Calculated properties

DFT-PBE gives Ge₃N₄ (I4̄3d, #220) a total energy with respect to the P63/m structure of 58.42 meV atom⁻¹.